Computed values

Task: estimate the DFT-r2SCAN result for PdNiSb4 [P4/mmm].
Answer: mean density of states in a window of roughly ±0.2 eV centred on EF 0.304 states/eV per atom

Task: estimate the DFT-r2SCAN result for ZrW2NbC4 [C2/m].
Answer: mass per unit volume 11.12 g/cm³, ⟨dNN⟩ 2.179 Å, unit-cell edge length a 10.43 Å, unit-cell edge length b 3.149 Å, lattice parameter c 5.528 Å and cell angle beta (conventional cell) 99.48 deg

Task: estimate the DFT-r2SCAN result for Ti2PSb [P63/mmc].
Answer: reflectivity at 589 nm 42.97 %, optical constant n at 589 nm 3.179, k (589 nm) 2.199, optical constant n at 193 nm 1.804 and k (193 nm) 2.312

Q: What does DFT-PBEsol give for Sb2AsTe [R-3m]?
A: The calculated band-gap energy is 0.00 eV.